| formula | symmetry | functional | remark | energy of mixing from BeHF and MgHF in the I212121 structure [meV/atom] |
|---|---|---|---|---|
| Mg3BeH4F4 | C2 | PBEsol | doubtful: the cell and its end members may not have kept one structure | 1.183 |